Calculated properties

At the evGW@r2SCAN level, LaTlSTe (R3m) shows a calculated energy band gap of 3.06 eV. At the vdW-DF-cx level, LiTaN2 (lithium tantalum nitride) (I-42d) shows a formation energy per atom of -1.27 eV/atom. At the r2SCAN level, intermetallic VPd2Au (P4/mmm) shows a density of electronic states g(E) within roughly 0.2 eV on either side of the Fermi level of 0.833 states/eV per atom and a mean magnitude of the group velocity on the Fermi surface of 4.317 10⁵ m/s. According to HSE06, RuPdAs (P4/nmm) has a density of electronic states g(E) within roughly 0.2 eV on either side of the Fermi level of 0.720 states/eV per atom. According to rev-vdW-DF2, ScInGa2N4 (scandium indium gallium nitride) (P2/m) (uniaxial [001] strain of +3%) has a calculated energy band gap of 0.62 eV. According to r2SCAN+SOC, intermetallic VPd3 (P4/mmm) has a density of electronic states g(E) within roughly 0.4 eV on either side of the Fermi level of 0.931 states/eV per atom. At the WC level, intermetallic LaAgMg3In2 (P-4m2) shows a volume of 24.7 Å³ per atom. According to r2SCAN, TiCoGe (titanium cobalt germanide) (P-62m) (+2.4% (0001) biaxial strain) (remark: doubtful: the cells may be in different spin or electronic states, so their differences needn't come from the stated change) has a density of electronic states g(E) within roughly 0.2 eV on either side of the Fermi level of 0.570 states/eV per atom, a spin polarization around the Fermi energy of -17.29 %, a maximum local spin moment of 1.226 μB, an E(ε) − E(0) of -7.386 meV/atom and an average in-plane stress (tensile positive) of -1.001 GPa.